DFT results

Zr2Pd2Ag2InAl (space group #115), neutral indium vacancy (V_In), 32-atom cell by r2SCAN -> displacement d_max of the most displaced host atom 0.137 Å
Te3As4 (space group #12), neutral native arsenic interstitial (As_i), 42-atom cell by rev-vdW-DF2 -> displacement d_max of the most displaced host atom 0.326 Å
Hf4ZnN2S (space group P-6m2), neutral N interstitial, 32-atom cell by r2SCAN -> displacement d_max of the most displaced host atom 0.220 Å
SrPd2In (space group #194), neutral argon interstitial (Ar_i), 32-atom cell by r2SCAN -> displacement d_max of the most displaced host atom 0.529 Å
PbZrO3 (lead zirconium oxide) (space group #14), neutral native oxygen interstitial (O_i), 40-atom cell by HSE06 -> displacement d_max of the most displaced host atom 0.609 Å
ScCu9In2 (space group #12), neutral hydrogen interstitial (H_i), 36-atom cell by r2SCAN -> displacement d_max of the most displaced host atom 0.141 Å
ZrSe2Br2 (space group #12), neutral selenium vacancy (V_Se) (site 2 of 2), 30-atom cell by r2SCAN+D3(BJ) -> displacement d_max of the most displaced host atom 1.082 Å
Ca6AuAg (space group #139), neutral hydrogen interstitial (H_i), 32-atom cell by r2SCAN -> displacement d_max of the most displaced host atom 0.125 Å
Ba5InGa2 (space group #140), neutral oxygen interstitial (O_i), 32-atom cell by r2SCAN -> displacement d_max of the most displaced host atom 0.539 Å
La2Ir4GeSi3 (space group #115), neutral native iridium interstitial (Ir_i), 30-atom cell by r2SCAN -> displacement d_max of the most displaced host atom 0.949 Å
Y4InSnC2 (space group P-6m2), neutral Sn interstitial, 32-atom cell by r2SCAN -> displacement d_max of the most displaced host atom 2.107 Å
Ca2PtNi3 (space group #166), neutral carbon interstitial (C_i), 24-atom cell by r2SCAN -> displacement d_max of the most displaced host atom 0.289 Å
Zr8NO3 (space group C2/m), neutral O interstitial, 36-atom cell by r2SCAN -> displacement d_max of the most displaced host atom 0.073 Å
Sc3O (space group P6322), neutral N interstitial, 24-atom cell by r2SCAN -> displacement d_max of the most displaced host atom 0.118 Å
CrAl (space group Imma), neutral Cr vacancy, 36-atom cell by r2SCAN (remark: doubtful) -> displacement d_max of the most displaced host atom 0.128 Å
NiAg8 (space group I4/mmm), neutral O interstitial, 27-atom cell by r2SCAN -> displacement d_max of the most displaced host atom 0.315 Å